DFT results

crystal; space group; system; theory; remark; result
Si3N4-covered Si(001); -; "Si atom (bonded to 4 Si at 2.39 to 2.61 Å; 2.4 Å from the defect's centre; 2.3 Å into the Si from the interface) at a Si vacancy with added 2 H (charge 0; 4.3 Å into the Si from the interface) in a stack"; r²SCAN ΔSCF on HSE06 geometries; "atoms' shifts narrowly missed their lab check; one small model of the interface; the frozen core made Si's shifts 12% too large in test molecules"; Si 2p core-level shift relative to the same atom in the defect-free structure 0.18 eV
SiO2/Si(001) stack (structure 3); -; "Si atom (bonded to 1 O at 1.61 Å, 1 S at 2.12 Å and 2 Si at 2.29 to 2.30 Å; bonded to the added S; 2.7 Å into the Si from the interface) at a regular Si-Si bond with added S (charge 0; 1.5 Å into the Si from the interface) in a stack"; r²SCAN ΔSCF on HSE06 geometries; "atoms' shifts narrowly missed their lab check; one small model of the interface; the frozen core made Si's shifts 12% too large in test molecules"; Si 2p BE shift (zero at the mean line inside defect-free Si) 1.13 eV
quartz (O2Si); P3221, No. 154; H_i-V_O, charge -1, atom: Si with 1 H at 1.53 Å, 3 O at 1.69 to 1.77 Å and 1 Si at 2.43 Å, 1.2 Å from the defect; PBEsol ΔSCF on r²SCAN geometries; "such values missed their lab check; the frozen core may make Si's shifts 10 to 20% too large"; change in silicon 2p binding energy from its perfect-crystal value -2.58 eV
layer of SiO2 on top of Si3N4; -; "Si atom (bonded to 1 O at 1.61 Å and 3 N at 1.69 to 1.72 Å; at the interface) in a stack"; PBEsol ΔSCF on HSE06 geometries; "atoms' shifts narrowly missed their lab check; one small model of the interface; the frozen core made Si's shifts 12% too large in test molecules"; "core-level shift (CLS) of Si 2p from its mean binding energy at interior sites of the amorphous Si3N4 0.10 eV; Si 2p BE shift due to initial-state effects, relative to the average BE inside the a-Si3N4 layer -0.23 eV; electronic relaxation contribution to the Si 2p BE shift from the average over interior silicon atoms of the amorphous Si3N4 0.33 eV"
TiN(001)/a-SiO2/TiN(001) (+1.7 O/nm²); -; "Si atom (bonded to 3 O at 1.62 to 1.72 Å and 1 Si at 2.36 Å; 1.3 Å from the defect's centre; 3.5 Å into the amorphous SiO2 from the electrode's outer plane) at an O vacancy (3.8 Å into the amorphous SiO2 from the electrode's outer plane) in a stack"; LAK ΔSCF on r²SCAN geometries; "atoms' shifts narrowly missed their lab check; one small model of the interface; the frozen core made Si's shifts 12% too large in test molecules"; Si 2p core-level shift relative to the same atom in the defect-free structure -0.86 eV
4H-SiC; P63mc; In on Si's site, 4H polytype, charge -1, on the Si site with 4 C at 1.89 to 1.90 Å, atom: Si with 4 C at 1.83 to 1.91 Å, 3.1 Å from the defect; HSE06 ΔSCF on r²SCAN geometries; "such values missed their lab check; the frozen core may make Si's shifts 10 to 20% too large"; "Si 2p binding energy shift with respect to the corresponding site in the pristine bulk -0.53 eV; Si 2p core-level binding energy shift relative to the average over Si sites in the perfect crystal -0.51 eV"
SiO2 on (001)-oriented Si0.5Ge0.5 strained to match the silicon lattice; -; "Si atom (bonded to 2 Si at 2.40 to 2.41 Å and 1 Ge at 2.42 Å; 0.0 Å from the defect's centre; 0.5 Å into the Si0.5Ge0.5 from the interface) at a Si dangling bond (backed by two Si and one Ge) (charge -1; 0.5 Å into the Si0.5Ge0.5 from the interface) in a stack"; HSE06 ΔSCF; "atoms' shifts narrowly missed their lab check; one small model of the interface; the alloy is an ordered stand-in; the frozen core made Si's shifts 12% too large in test molecules"; Si 2p core-level shift relative to the same atom in the defect-free structure -1.47 eV
beta-Si3N4; P63/m; Ti on Si's site next to a vacancy of N, charge +1, on the N site with 3 Si at 1.73 Å, atom: Si with 3 N at 1.72 to 1.76 Å, 1.7 Å from the defect; HSE06 ΔSCF on r²SCAN geometries; "such values missed their lab check; the frozen core may make Si's shifts 10 to 20% too large"; change in silicon 2p binding energy from its perfect-crystal value 0.46 eV
diamond cubic Si; Fd-3m, No. 227; V_Si-Pt_Si, charge -2, atom: Si with 4 Si at 2.34 to 2.37 Å, 3.8 Å from the defect; HSE06 ΔSCF on r²SCAN geometries; "such values missed their lab check; one k-point can split like atoms by about 0.3 eV; the frozen core may make Si's shifts 10 to 20% too large"; change in silicon 2p binding energy from its perfect-crystal value -0.71 eV
amorphous Al2O3/amorphous SiO2 heterostructure; -; "Si atom (bonded to 3 O at 1.62 to 1.63 Å and 1 Si at 2.31 Å; 1.5 Å from the defect's centre; 1.0 Å into the amorphous SiO2 from the interface) at an O vacancy (charge 0; 1.7 Å into the amorphous SiO2 from the interface) in a stack"; PBEsol ΔSCF on HSE06 geometries; "atoms' shifts narrowly missed their lab check; one small model of the interface; the frozen core made Si's shifts 12% too large in test molecules"; "Si 2p CLS vs. mean BE inside defect-free a-SiO2 -1.14 eV; silicon 2p chemical shift excluding final-state screening, referred to the average photoemission line inside the amorphous SiO2 film without the defect -0.61 eV; ΔBE(Si 2p), final-state component, w.r.t. avg. BE inside defect-free a-SiO2 -0.53 eV"
SiO2 on (110)-oriented Si0.75Ge0.25 strained to match the silicon lattice; -; "Si atom (bonded to 1 Si at 2.33 Å and 3 Ge at 2.38 Å; 8.7 Å into the Si0.75Ge0.25 from the interface) in a stack"; r²SCAN ΔSCF on HSE06 geometries; "atoms' shifts narrowly missed their lab check; one small model of the interface; the frozen core made Si's shifts 12% too large in test molecules"; Si 2p binding energy shift relative to the average inside the Si0.75Ge0.25 layer 0.02 eV
SiO2 on the polar faces of 4H-SiC; -; "Si atom (bonded to 4 C at 1.84 to 1.99 Å; 0.8 Å into the 4H-SiC from the interface at the Si face (0001) of 4H-SiC) in a stack"; r²SCAN ΔSCF on HSE06 geometries; "atoms' shifts narrowly missed their lab check; one small model of the interface; the frozen core made Si's shifts 12% too large in test molecules"; Si 2p core-electron binding energy shift (ΔCEBE), with the 4H-SiC interior average set to zero -0.01 eV
Si3N4 on the polar faces of GaN; -; "Si atom (bonded to 2 N at 1.80 to 1.98 Å and 1 Si at 2.34 Å; 1.4 Å from the defect's centre; 4.2 Å into the amorphous Si3N4 from the interface at the Ga face (0001) of GaN) at an N vacancy (charge -1; 5.1 Å into the amorphous Si3N4 from the interface at the Ga face (0001) of GaN) in a stack"; PBEsol ΔSCF on HSE06 geometries; "atoms' shifts narrowly missed their lab check; one small model of the interface; includes a wider rearrangement of the stack; the frozen core made Si's shifts 12% too large in test molecules; not converged with the cell's size"; "Si 2p CLS vs. mean BE inside defect-free a-Si3N4 -2.42 eV; silicon 2p chemical shift excluding final-state screening, referred to the average photoemission line inside the amorphous Si3N4 film without the defect -1.87 eV"
zinc-blende GeSi; F-43m, No. 216; N_Si center, an ordered alloy, charge +1, atom: Si with 4 Ge at 2.39 to 2.45 Å, 3.8 Å from the defect; r²SCAN ΔSCF; "such values missed their lab check; one k-point can split like atoms by about 0.3 eV; the frozen core may make Si's shifts 10 to 20% too large"; "change in silicon 2p binding energy from its perfect-crystal value 0.27 eV; initial-state contribution to the Si 2p core-level shift relative to the perfect crystal 0.29 eV; ΔEB(Si 2p) due to final-state effects (vs. the pristine host) -0.02 eV"
amorphous HfO2 on amorphous SiO2; -; "Si atom (bonded to 3 O at 1.60 to 1.65 Å and 1 Si at 2.58 Å; 1.4 Å from the defect's centre; 3.3 Å into the amorphous SiO2 from the interface) at an O vacancy (charge 0; 3.1 Å into the amorphous SiO2 from the interface) in a stack"; PBEsol ΔSCF on HSE06 geometries; "atoms' shifts narrowly missed their lab check; one small model of the interface; the frozen core made Si's shifts 12% too large in test molecules"; "Si 2p CLS vs. mean BE inside defect-free a-SiO2 -0.36 eV; silicon 2p chemical shift excluding final-state screening, referred to the average photoemission line inside the amorphous SiO2 film without the defect 0.31 eV; ΔBE(Si 2p), final-state component, w.r.t. avg. BE inside defect-free a-SiO2 -0.67 eV"
Ru(0001)/amorphous SiO2/Ru(0001) with an excess of 1.1 O atoms nm⁻²; -; "Si atom (bonded to 3 O at 1.62 to 1.67 Å and 1 Si at 2.49 Å; 1.3 Å from the defect's centre; 2.9 Å into the amorphous SiO2 from the electrode's outer plane) at an O vacancy (3.8 Å into the amorphous SiO2 from the electrode's outer plane) in a stack"; r²SCAN ΔSCF; "atoms' shifts narrowly missed their lab check; one small model of the interface; the shift's zero is unsure by a few tenths of an eV; the frozen core made Si's shifts 12% too large in test molecules"; Si 2p BE shift (reference: mean peak position in defect-free amorphous SiO2, 3–5.5 Å from the metal) -2.13 eV
HfO2-on-SiO2 dielectric stack on the (001) surface of silicon; -; "Si atom (bonded to 3 O at 1.66 to 1.68 Å and 1 Si at 2.56 Å; 1.5 Å from the defect's centre; 2.4 Å into the amorphous SiO2 from the Si/SiO2 interface at the channel's lower face) at an O vacancy (charge 0; 1.3 Å into the amorphous SiO2 from the Si/SiO2 interface at the channel's lower face) in a stack"; r²SCAN ΔSCF on HSE06 geometries; "atoms' shifts narrowly missed their lab check; one small model of the interface; the frozen core made Si's shifts 12% too large in test molecules"; Si 2p core-level shift relative to the same atom in the defect-free structure -1.14 eV
Si4O5N2-covered Si(001); -; "Si atom (bonded to 2 O at 1.64 to 1.66 Å and 2 Si at 2.42 to 2.45 Å; 0.7 Å from the defect's centre; at the interface) at a Si vacancy (charge -2; 0.6 Å into the Si from the interface) in a stack"; HSE06 ΔSCF; "atoms' shifts narrowly missed their lab check; one small model of the interface; atoms move off their sites; the frozen core made Si's shifts 12% too large in test molecules"; Si 2p BE shift (zero at the mean line inside defect-free Si) 0.80 eV